Calculated properties

At the r2SCAN level, WNi2Rh6 (C2/m) shows a ΔE<sub>f</sub> of -0.09 eV/atom.

According to r2SCAN, MgS<sub>8</sub>Zr<sub>4</sub> (C2/m) has a ⟨q<sub>Bader</sub>⟩(Mg) of 1.71 e, a ⟨q<sub>Bader</sub>⟩(Zr) of 2.06 e and a ⟨q<sub>Bader</sub>⟩(S) of -1.25 e.

According to r2SCAN, Y2ScAl2 (P4/mbm) has a real part of the dielectric function at 633 nm of -3.9 and an optical dielectric constant (imaginary part, 633 nm) of 9.4.

At the r2SCAN level, Fe<sub>4</sub>Pt<sub>5</sub>V (P4/mmm) shows an average QTAIM atomic volume of V of 9.4 Å³, an average QTAIM atomic volume of Fe of 10.2 Å³ and an average QTAIM atomic volume of Pt of 17.8 Å³.